Calculated properties

tetragonal PbSn4Se5(100) in I4/mmm, tetragonal, 8.5 Å thin film / r2SCAN meta-GGA / surface energy: 0.2 J m⁻²
tetragonal TiSb2 in I4/mcm, tetragonal / PET-OMAD-S (machine-learned potential) / formation energy: -0.5 eV atom⁻¹